ZrTiCoIr (space group F-43m) by r2SCAN => reflectance at 450 nm 49 %, reflectance at 550 nm 48 %, reflectance at 633 nm 43 %, reflectance at 650 nm 42 %
Y₂SeI₂ (space group R3̄m) by r2SCAN+rVV10 => ΔHf -1.75 eV atom⁻¹
Ca₂Fe₆P₅ (space group I4/mmm) by r2SCAN => ρλ product along the least favorable axis 47.6 ×10⁻¹⁶ Ω m²
YMnSi₂ (space group Cmcm) by r2SCAN => ⟨q_Bader⟩(Y) 1.64 e, ⟨q_Bader⟩(Mn) 0.11 e, ⟨q_Bader⟩(Si) -0.87 e